Simulation summary

bare TiN(100) versus amorphous SiO2 with 4.1 OH per nm², initial uptake of bis(ethylbenzene)molybdenum after the inhibitor bis(dimethylamino)dimethylsilane (100 Pa; a layer with a one-molecule gap in each cell wherever it stays), precursor at 10 Pa by transition-state theory on r2SCAN+rVV10 (no better than guessing on published processes) (remark: this method missed its lab check on sticking probabilities; first steps on ideal surfaces, not a film's selectivity; one patch of a glass that a learned potential made; the slab has a lower form; this approach missed its lab check on selectivity; uptake on SiO2 is rough; uptake on TiN(100) is rough) => log10 of the uptake rate on TiN(100) over that on SiO2 at 150 °C 26.4, log10 of the uptake rate on TiN(100) over that on SiO2 at 250 °C 22.5, log10 of the uptake rate on TiN(100) over that on SiO2 at 350 °C 15.4